## non-crystalline InGaZnO4 formed by cooling at 3 kelvin per picosecond, 17 non-hydroxyl O atoms (those within 4 Å of the defect) at an O vacancy holding two H (charge +2; as one H on metal and a hydroxyl; the missing O was bonded to 2 In and 2 Zn; nearest metals In at 2.1 Å, In at 2.1 Å, Zn at 2.2 Å, Zn at 2.5 Å and Ga at 3.4 Å)
DFT (r2SCAN) results
remark: not checked against measurements; a learned potential made the glass; without the cell's charged background, about 0.2 eV higher per unit of positive charge
mean initial-state ΔE_B(O 1s) relative to the same atoms with no defect: 0.23 eV